Within RPBE//r²SCAN+rVV10, the ligand transfer F* + Ga(CH3)3 → CH3* + GaF(CH3)2, which hands CH3 to a top Zr atom (originally bonded to 5 F and 3 O) on fluorinated monoclinic ZrO2(-111), with 18.0 F per nm² (1.33 nm² cell) (remark: not checked against measurements; the starting site has a lower form; the surface is metastable, as it has a lower form) is found to have an energy of the most stable bound state found, relative to the separated reactants of 0.46 eV and a reaction energy from the most stable bound state found to the separated products of 0.61 eV. The ligand transfer F* + AlCl(CH3)2 → CH3* + AlFCl(CH3), which hands CH3 to a top Al atom (originally bonded to 2 O and 2 F) on F-terminated α-Al₂O₃(0001) (10.2 F/nm²) (surface area of 1.37 nm² per cell) was studied in r²SCAN+rVV10 (remark: not checked against measurements; the starting site has a lower form), where its energy of the most stable bound state found, relative to the separated reactants equals -2.20 eV and its reaction energy from the most stable bound state found to the separated products equals 1.93 eV. Within ωB97M-V//r²SCAN+rVV10, the ligand transfer F* + Al(CH3)3 → CH3* + AlF(CH3)2, which hands CH3 to a top Al atom (originally bonded to 5 F) on amorphous AlF3 (1.39 nm² cell) (remark: not checked against measurements; one site of one small amorphous model) is found to have an energy of the most stable bound state found, relative to the separated reactants of -2.54 eV and a reaction energy from the most stable bound state found to the separated products of 2.28 eV.